r2SCAN+rVV10 with independent particles and HSE06's gap, at long wavelengths predicts that monoclinic Cu₂ZnIn₂S₅ in Cm has a long-wave birefringence by independent particles of 0.090 and a long-wave refractive index by independent particles of 2.63.
DFT-r2SCAN predicts that the (001) face of tetragonal Ba₂MnZn₂As₂O₂ in I4/mmm has a surface energy of 0.83 J/m2.
DFT-r2SCAN gives cubic Zr₃TlC in Pm-3m (spin polarization neglected) a bulk modulus of 140 GPa.
r2SCAN+rVV10 gives Ag3SbSe4 in Pmn21 a volume of 26.1 Å³/atom.